Computed values

[r²SCAN+rVV10 on rescaled r²SCAN geometries] NiAl (Pm-3m), He trapped at a vacancy of Al, He next to 7 Al and 7 Ni, one Ni atom moved from its own site to a site of Al, including the vacancy's formation, He taken from He gas, removed Al referred to the pure element (remark: not checked against measurements): solution energy E_sol excluding zero-point energy = 4.28 eV, solution energy including r2SCAN zero-point energy = 4.37 eV